Calculated properties

formula; case; functional; remark; result
amorphous Al2O3 on an amorphous SiO2 substrate; "O atom (bonded to 3 Al at 1.78 to 1.92 Å; 2.7 Å from the defect's centre; 0.5 Å into the amorphous Al2O3 from the interface) at interstitial O (charge -2; 0.4 Å into the amorphous SiO2 from the interface) in a stack"; PBEsol ΔSCF on HSE06 geometries; "atoms' shifts narrowly missed their lab check; one small model of the interface; includes a wider rearrangement of the stack; atoms move off their sites; a lower structure may be missing"; "O 1s BE shift (reference: mean peak position inside the amorphous Al2O3, defect absent) -2.08 eV; initial-state component of the O 1s binding-energy shift, referenced to the average peak position inside the pristine a-Al2O3 -2.06 eV; total minus initial-state O 1s BE shift, both measured from the mean line inside the amorphous Al2O3 with the defect absent -0.02 eV"
amorphous HfO2 on an amorphous Al2O3 substrate; "O atom (bonded to 2 Al at 1.75 to 1.76 Å and 1 Hf at 2.11 Å; 2.4 Å from the defect's centre; 0.9 Å into the amorphous Al2O3 from the interface) at interstitial H (charge -1; 0.1 Å into the amorphous HfO2 from the interface) in a stack"; PBEsol ΔSCF on HSE06 geometries; "atoms' shifts narrowly missed their lab check; one small model of the interface; includes a wider rearrangement of the stack"; "O 1s BE shift (reference: mean peak position inside the amorphous Al2O3, defect absent) 0.12 eV; initial-state component of the O 1s binding-energy shift, referenced to the average peak position inside the pristine a-Al2O3 0.21 eV; total minus initial-state O 1s BE shift, both measured from the mean line inside the amorphous Al2O3 with the defect absent -0.09 eV"
amorphous In-Ga oxide (In:Ga = 3:1); O atom (neighbours Ga at 1.85 Å (which has 4 O), In at 2.12 Å (5 O), In at 2.14 Å (7 O)), defect-free, quenched sample 5; LAK ΔSCF on r2SCAN geometries; "not checked against measurements; a learned potential made the glass"; E_B(O 1s) − ⟨E_B(O 1s, defect-free film)⟩ 0.01 eV
amorphous Al2O3 on an amorphous In3GaZn2O8 substrate; "O atom (bonded to 2 Ga at 1.89 Å and 1 In at 2.15 Å; 4.5 Å from the defect's centre; 1.1 Å into the amorphous In3GaZn2O8 from the interface) at an O vacancy (charge +2; 1.1 Å into the amorphous In3GaZn2O8 from the interface) in a stack"; PBEsol ΔSCF on HSE06 geometries; "atoms' shifts narrowly missed their lab check; one small model of the interface; includes a wider rearrangement of the stack; not converged with the cell's size"; "O 1s core-level shift relative to the same atom in the defect-free structure 1.17 eV; initial-state O 1s binding energy shift relative to the same atom in the defect-free structure 1.03 eV"
bare zinc-blende ZnS(110); "O atom (bonded to H and C; donating an H bond to S) of intact adsorbed acetic acid, at a coverage of 0.82/nm²"; HSE06 ΔSCF on r2SCAN+rVV10 geometries; not checked against measurements; O 1s CLS vs. gaseous AcOH (O site bonded to H and C) -0.71 eV
OH-terminated m-ZrO2(-111) (4.5 bridging OH nm⁻²); "O atom (in C9H17N2O3Zr; bonded to H and O; accepting an H bond from O, donating an H bond to O) of the adsorbed product of the step O-Zr(C5H5)(NMe2)2* + O3 → O-Zr(C5H5)(NMe2)(NMeCH2-OOOH)* (earlier: ZrCp(NMe2)3 binds at O-H and loses NMe2 as HNMe2), at a coverage of 0.75/nm²"; HSE06 ΔSCF on r2SCAN+rVV10 geometries; "not checked against measurements; the product may have lower forms; less sure, as electrons probably drifted into a level that the hole pulls down"; O 1s BE shift (reference: O attached to O in O3 vapor) -3.24 eV
amorphous HfO2 on an amorphous InGa3Zn2O8 substrate; "O atom (bonded to 1 H at 0.97 Å and 1 Ga at 1.88 Å with an angle of 107°; bonded to the added H; 6.2 Å into the amorphous InGa3Zn2O8 from the interface) at an O vacancy with added 2 H (charge +4; 6.2 Å into the amorphous InGa3Zn2O8 from the interface) in a stack"; HSE06 ΔSCF; "atoms' shifts narrowly missed their lab check; one small model of the interface; includes a wider rearrangement of the stack; atoms move off their sites; the passivant doesn't stay bonded at the defect"; O 1s BE shift (reference: mean peak position inside the amorphous InGa3Zn2O8, defect absent) 1.26 eV
OH-terminated m-HfO2(001) (7.6 bridging OH nm⁻²); "O atom (bonded to H and C, and to Hf of the surface; donating an H bond to O) of intact adsorbed iPrOH, at a coverage of 0.95/nm²"; PBEsol ΔSCF on r2SCAN+rVV10 geometries; not checked against measurements; O 1s XPS chemical shift vs. O bonded to H and C in gaseous propan-2-ol -0.23 eV
pristine (0001) facet of hexagonal-phase La2O3; "surface O atom (bonded to 4 La; 0.9 Å below the adsorbate-free surface's top heavy atom) beside reacted SiMe3Cl (split into C3H9Si (on O) and Cl (on La)), at a coverage of 0.83/nm²"; PBEsol ΔSCF on r2SCAN+rVV10 geometries; "its lab check passed, but had no case like this; the substrate's O line converged slowly; other products may be lower; a little less sure, as it converged slowly"; O 1s binding energy shift relative to the substrate peak -0.10 eV
amorphous Al2O3 on an amorphous InGaZnO4 substrate; "O atom (bonded to 3 Al at 1.72 to 1.93 Å; 2.9 Å from the defect's centre; 2.9 Å into the amorphous Al2O3 from the interface) at an O vacancy with 2 N in place of 2 O beside it (charge +3; spin moment 1 μB; 0.5 Å into the amorphous Al2O3 from the interface) in a stack"; HSE06 ΔSCF; "atoms' shifts narrowly missed their lab check; one small model of the interface; the mean of any spin-split line; includes a wider rearrangement of the stack; an unsure alignment; atoms move off their sites"; O 1s core-level shift relative to the same atom in the defect-free structure 0.41 eV
amorphous In2O3; "O atom (neighbours In at 2.04 Å (which has 5 O), In at 2.06 Å (6 O), In at 2.07 Å (5 O); 2.57 Å from the defect) at an O vacancy holding one H (charge +1; as H on metal; the missing O was bonded to 4 In; nearest metals In at 2.1 Å, In at 2.1 Å, In at 2.4 Å, In at 2.5 Å and In at 3.5 Å)"; LAK ΔSCF on r2SCAN geometries; "not checked against measurements; a learned potential made the glass; without the cell's charged background, about 0.2 eV higher per unit of positive charge"; E_B(O 1s) − ⟨E_B(O 1s, defect-free film)⟩ 0.03 eV
fluorinated wurtzite ZnO(0001), with 5.6 bridging F per nm²; "O atom (in C2H3O2; bonded to C, and to Zn of the surface; one of 2 alike) of reacted acetic acid (split into C2H3O2 (on Zn) and H (on F)), at a coverage of 0.92/nm²"; PBEsol ΔSCF on r2SCAN+rVV10 geometries; "not checked against measurements; the slab has an unscreened polarization field; other products may be lower"; O 1s binding energy minus that of O bonded to C in gaseous AcOH -1.01 eV
amorphous Ga2O3; "O atom (neighbours Ga at 1.83 Å (which has 4 O), Ga at 1.86 Å (4 O), Ga at 1.96 Å (6 O); 3.93 Å from the defect) at an O vacancy with one H 2.4 Å away (charge -1; as H on metal; the missing O was bonded to 4 Ga; the metals nearest to the vacant site are Ga at 1.2 Å, Ga at 1.5 Å, Ga at 3.2 Å, Ga at 3.4 Å and Ga at 3.4 Å)"; LAK ΔSCF on r2SCAN geometries; "not checked against measurements; a learned potential made the glass; metals trap two of the electrons; without the cell's charged background, about 0.2 eV higher per unit of positive charge"; E_B(O 1s) − ⟨E_B(O 1s, defect-free film)⟩ -0.57 eV
β-Si3N4 (10-10) with surface densities of 4.5 nm⁻² for NH2 and 4.5 nm⁻² for NH; "O atom (in CHO2; bonded to C; accepting an H bond from N) of the adsorbed product of the step NH2* + HCOOH → O2CH* + NH3, at a coverage of 0.76/nm²"; PBEsol ΔSCF on r2SCAN+rVV10 geometries; "not checked against measurements; the product may have lower forms; less sure, as electrons probably drifted into a level that the hole pulls down"; O 1s binding energy minus that of O bonded to C in gaseous HCOOH -2.38 eV
amorphous In-Ga oxide (In:Ga = 2:1); "O atom (neighbours Ga at 1.92 Å (which has 4 O), In at 2.23 Å (6 O), In at 2.27 Å (5 O), In at 2.40 Å (6 O); 2.77 Å from the defect) at an O vacancy holding one H (charge +1; as H on metal; the missing O was bonded to 1 In and 2 Ga; nearest metals Ga at 1.9 Å, Ga at 2.5 Å, In at 2.6 Å, In at 2.9 Å and Ga at 3.6 Å)"; r2SCAN ΔSCF; "not checked against measurements; a learned potential made the glass; without the cell's charged background, about 0.2 eV higher per unit of positive charge"; E_B(O 1s) − ⟨E_B(O 1s, defect-free film)⟩ 0.67 eV
amorphous indium zinc oxide with an atomic In:Zn ratio of 1:2; "O atom (neighbours Zn at 1.94 Å (which has 4 O), Zn at 2.06 Å (4 O), Zn at 2.07 Å (4 O), In at 2.19 Å (5 O); 1.76 Å from the defect) at an O vacancy holding one H (charge +1; as H on metal; the missing O was bonded to 2 In and 2 Zn; nearest metals Zn at 1.9 Å, In at 2.0 Å, Zn at 2.3 Å, In at 2.4 Å and Zn at 3.3 Å)"; HSE06 ΔSCF on r2SCAN geometries; "not checked against measurements; a learned potential made the glass; without the cell's charged background, about 0.2 eV higher per unit of positive charge"; E_B(O 1s) − ⟨E_B(O 1s, defect-free film)⟩ 0.08 eV
amorphous Al2O3 on an amorphous InGaZn4O7 substrate; "O atom (bonded to 2 Zn at 1.89 to 1.96 Å and 1 In at 2.01 Å; 4.7 Å from the defect's centre; 6.3 Å into the amorphous InGaZn4O7 from the interface) at N on O's site with added H (charge 0; 6.8 Å into the amorphous InGaZn4O7 from the interface) in a stack"; HSE06 ΔSCF; "atoms' shifts narrowly missed their lab check; one small model of the interface; includes a wider rearrangement of the stack"; O 1s core-level shift relative to the same atom in the defect-free structure -0.18 eV
SiO2 on (001) silicon under 1.5% in-plane biaxial compression; "O atom (bonded to 2 Si at 1.63 to 1.72 Å with an angle of 135°; 2.9 Å from the defect's centre; 0.5 Å into the Si from the interface) at a Si vacancy (charge -2; 2.1 Å into the Si from the interface) in a stack"; PBEsol ΔSCF on HSE06 geometries; "atoms' shifts narrowly missed their lab check; one small model of the interface"; "O 1s core-level shift relative to the same atom in the defect-free structure -1.26 eV; initial-state O 1s binding energy shift relative to the same atom in the defect-free structure -0.99 eV; final-state (screening) contribution to the O 1s binding energy shift relative to the same atom in the defect-free structure -0.27 eV"
Si(001) with an overlayer of Si4O5N2; "O atom (bonded to 3 Si at 1.75 to 1.92 Å; 4.7 Å from the defect's centre; 0.7 Å into the amorphous Si4O5N2 from the interface) at an N vacancy (charge +1; 1.6 Å into the amorphous Si4O5N2 from the interface) in a stack"; PBEsol ΔSCF on HSE06 geometries; "atoms' shifts narrowly missed their lab check; one small model of the interface"; "O 1s BE shift (reference: mean peak position inside the amorphous Si4O5N2, defect absent) 0.96 eV; initial-state component of the O 1s binding-energy shift, referenced to the average peak position inside the pristine a-Si4O5N2 2.28 eV; total minus initial-state O 1s BE shift, both measured from the mean line inside the amorphous Si4O5N2 with the defect absent -1.32 eV"
amorphous 5:1:6 indium-gallium-zinc oxide; "O atom (neighbours Zn at 1.88 Å (which has 3 O), In at 2.06 Å (4 O), In at 2.12 Å (5 O); 2.43 Å from the defect) at an O vacancy (charge +2; the missing O was bonded to 3 In and 1 Ga; nearest metals In at 2.4 Å, In at 2.5 Å, Ga at 2.6 Å, In at 2.8 Å and Zn at 3.4 Å)"; r2SCAN ΔSCF; "not checked against measurements; a learned potential made the glass; without the cell's charged background, about 0.2 eV higher per unit of positive charge"; E_B(O 1s) − ⟨E_B(O 1s, defect-free film)⟩ 0.27 eV
interface model of orthorhombic Hf0.5Zr0.5O2(100) on a-Al2O3; "O atom (bonded to 2 Al at 1.85 to 1.94 Å, 1 Hf at 2.32 Å and 1 Zr at 2.34 Å; 2.4 Å from the defect's centre; 0.3 Å into the amorphous Al2O3 from the interface) at an O vacancy (charge -1; spin moment 1 μB; at the interface) in a stack"; HSE06 ΔSCF; "atoms' shifts narrowly missed their lab check; one small model of the interface; the alloy is an ordered stand-in; the mean of any spin-split line"; O 1s core-level shift relative to the same atom in the defect-free structure -0.23 eV